Calculated properties

A (110) thin film of BaInTaO₅ (thickness ≈ 11 Å, indices referred to the ordered cell) was studied in WC, where its IP equals 5.16 eV. Within DFT (PBEsol), the monoclinic CsCuAs (010) surface (C2/m) (film thickness 6.2 Å) is found to have an IP of 3.16 eV. the monoclinic Ga₅PAs₃Sb (010) surface (Cm) (film thickness 6.0 Å) was studied in DFT (PBEsol), where its IP equals 4.98 eV. A 2D sheet of In₄Se₃S was studied in DFT (r2SCAN) (remark: doubtful), where its IP equals 6.27 eV. A neutral selenium-on-sulfur antisite (site 2 of 2) in a sheet of Sb₂SSeTe (20-atom simulation cell) was studied in DFT (PBEsol), where its IP equals 5.06 eV. A 2D sheet of rhombohedral CrCl₃ (2 layers thick) was studied in rev-vdW-DF2, where its IP equals 6.73 eV. The (110) surface of MgVO3 (Cmcm) (18.6 Å film) was studied in DFT-LDA, where its IP equals 4.10 eV. Within DFT (PBEsol), the (100) surface of Cs2NiH4 (I4/mmm) (15.2 Å film) is found to have an IP of 3.06 eV. A 2D sheet of monoclinic ScSbSeTe₂ (C2/m) (1 layer thick) was studied in rVV10, where its IP equals 5.34 eV. Within DFT (r2SCAN), the (110) surface of NbN (I41md) (7.1 Å film) is found to have an IP of 2.77 eV. Within DFT (r2SCAN), the (010) surface of AuGaSe2 (Pna21) (4.3 Å film) is found to have an IP of 5.97 eV. Within hybrid DFT (HSE06), the orthorhombic Cd₃HgO₄ (110) surface (Pmn2₁) (film thickness 9.6 Å) is found to have an IP of 6.68 eV. A (100) thin film of RbMgAgTe₂ (roughly 9 Å in thickness, outermost Te sites occupied by S) was studied in DFT (PBEsol), where its IP equals 3.99 eV. Within rSCAN, the trigonal SrMg₂As₂ (101̄1) surface (P3̄m1) (film thickness 13.5 Å) is found to have an IP of 4.05 eV. Within optB88-vdW, the (010) surface of Fe2P2O7 (C2/m) (4.0 Å film) is found to have an IP of 5.04 eV. The (100) surface of AlB2PAs2 (Imm2) (7.0 Å film) was studied in HLE17, where its IP equals 6.71 eV. Within DFT (r2SCAN), the (010) surface of SrCO3 (P21/m) (10.1 Å film) is found to have an IP of 6.32 eV. Within rMGGAC, the monoclinic AcHO₂ (100) surface (P2₁) (film thickness 8.5 Å) is found to have an IP of 4.61 eV. the orthorhombic KNaPdSe₂ (110) surface (Cmc2₁) (film thickness 3.6 Å) was studied in hybrid DFT (HSE06), where its IP equals 3.95 eV. Within hybrid DFT (HSE06), the (101) surface of CdS (P42/mnm) (10.7 Å film) is found to have an IP of 6.58 eV. Measurements on CdS (phase not stated) find an ionisation energy of 7.26 eV (photothreshold). A 2D sheet of monoclinic PtSSe (Cm) (1 layer thick) was studied in rev-vdW-DF2 (remark: doubtful), where its IP equals 6.51 eV. The (100) surface of Sr2AlBiO6 (I4/m) (5.6 Å film) was studied in HISS, where its IP equals 6.65 eV. Within DFT-LDA, the orthorhombic KGaH₂ (001) surface (Cmcm) (film thickness 4.5 Å) is found to have an IP of 3.14 eV. A 2D sheet of CdI2-type SiS₂ (1 layer thick) was studied in rVV10, where its IP equals 6.62 eV.